Calculated properties

## chalcopyrite magnesium silicon arsenide
PET-OMAD-S (machine-learned potential) results
elastic constant C44: 37.88 GPa
isotropic Poisson ratio (VRH): 0.323
longitudinal sound speed in the polycrystalline material: 5.059 km/s
transverse acoustic velocity vT in polycrystalline form: 2.587 km/s
θD from elastic constants: 301.7 K

## MgNiP (P4/nmm, No. 129)
PET-OMat-S (machine-learned potential) results
elastic constant C44: 59.27 GPa
isotropic Poisson ratio (VRH): 0.294
longitudinal sound speed in the polycrystalline material: 6.262 km/s
transverse acoustic velocity vT in polycrystalline form: 3.380 km/s
θD from elastic constants: 463.1 K

## Cd5MgS4Se2 (P-3m1)
GGA-PBEsol results
elastic constant C44: 39.25 GPa
isotropic Poisson ratio (VRH): 0.298
longitudinal sound speed in the polycrystalline material: 4.607 km/s
transverse acoustic velocity vT in polycrystalline form: 2.471 km/s
θD from elastic constants: 301.8 K

## RbLiTlSb (R3m, No. 160)
PET-OMat-S (machine-learned potential) results
elastic constant C44: 6.14 GPa
isotropic Poisson ratio (VRH): 0.264
longitudinal sound speed in the polycrystalline material: 2.311 km/s
transverse acoustic velocity vT in polycrystalline form: 1.309 km/s
θD from elastic constants: 131.6 K

## CdHg3ZnSe5 (R3m, No. 160)
PET-OMat-S (machine-learned potential) results
elastic constant C44: 14.27 GPa
isotropic Poisson ratio (VRH): 0.337
longitudinal sound speed in the polycrystalline material: 3.110 km/s
transverse acoustic velocity vT in polycrystalline form: 1.542 km/s
θD from elastic constants: 167.3 K

## LaAu4Sn (P6/mmm, No. 191)
PET-OMat-S (machine-learned potential) results
elastic constant C44: 10.17 GPa
isotropic Poisson ratio (VRH): 0.425
longitudinal sound speed in the polycrystalline material: 2.800 km/s
transverse acoustic velocity vT in polycrystalline form: 1.009 km/s
θD from elastic constants: 120.5 K

## MoSn2S6 (R-3, No. 148)
r2SCAN+rVV10 results
elastic constant C44: 12.03 GPa
isotropic Poisson ratio (VRH): 0.234

## In4AlN2Sb3 (R3m)
SevenNet-l3i5 (machine-learned potential) results
elastic constant C44: 13.08 GPa
isotropic Poisson ratio (VRH): 0.395
longitudinal sound speed in the polycrystalline material: 3.340 km/s
transverse acoustic velocity vT in polycrystalline form: 1.392 km/s
θD from elastic constants: 158.5 K

## Ag3TeSe3Br (R3m, No. 160)
PET-OMat-S (machine-learned potential) results
elastic constant C44: 8.53 GPa
isotropic Poisson ratio (VRH): 0.340
longitudinal sound speed in the polycrystalline material: 2.852 km/s
transverse acoustic velocity vT in polycrystalline form: 1.405 km/s
θD from elastic constants: 151.9 K

## Ti4PdHg (P4/mmm)
SevenNet-l3i5 (machine-learned potential) results
elastic constant C44: 56.57 GPa
isotropic Poisson ratio (VRH): 0.409
longitudinal sound speed in the polycrystalline material: 4.519 km/s
transverse acoustic velocity vT in polycrystalline form: 1.772 km/s
θD from elastic constants: 231.7 K

## WRh2Al3 (P4/mmm)
PET-MAD-S 1.6 (machine-learned potential) results
elastic constant C44: 129.2 GPa
isotropic Poisson ratio (VRH): 0.279
longitudinal sound speed in the polycrystalline material: 5.856 km/s
transverse acoustic velocity vT in polycrystalline form: 3.240 km/s
θD from elastic constants: 447.4 K

## BaCaAuAs (F-43m, No. 216)
GGA-PBEsol results
elastic constant C44: 12.05 GPa
isotropic Poisson ratio (VRH): 0.326
longitudinal sound speed in the polycrystalline material: 3.236 km/s
transverse acoustic velocity vT in polycrystalline form: 1.643 km/s
θD from elastic constants: 183.2 K

## Sc2GaAlN4 (P4/mmm)
PET-OMAD-S+D3(BJ) (machine-learned potential) results
elastic constant C44: 164.7 GPa
isotropic Poisson ratio (VRH): 0.199
longitudinal sound speed in the polycrystalline material: 9.376 km/s
transverse acoustic velocity vT in polycrystalline form: 5.749 km/s
θD from elastic constants: 878.5 K

## NiAgZn5 (P4/mmm)
MACE-MPA-0 (machine-learned potential) results
elastic constant C44: 30.49 GPa
isotropic Poisson ratio (VRH): 0.402
longitudinal sound speed in the polycrystalline material: 3.723 km/s
transverse acoustic velocity vT in polycrystalline form: 1.509 km/s
θD from elastic constants: 204.6 K

## Ga3Al3P2Sb4 (P3m1, No. 156)
PET-MAD-S 1.6 (machine-learned potential) results
elastic constant C44: 26.79 GPa
isotropic Poisson ratio (VRH): 0.261
empirical-model Hv: 4.785 GPa
longitudinal sound speed in the polycrystalline material: 4.712 km/s
transverse acoustic velocity vT in polycrystalline form: 2.678 km/s
θD from elastic constants: 298.1 K

## Ga7P2As3Sb2 (R3m, No. 160)
GGA-PBEsol results
elastic constant C44: 35.11 GPa
isotropic Poisson ratio (VRH): 0.255
empirical-model Hv: 5.799 GPa
longitudinal sound speed in the polycrystalline material: 4.768 km/s
transverse acoustic velocity vT in polycrystalline form: 2.736 km/s
θD from elastic constants: 315.7 K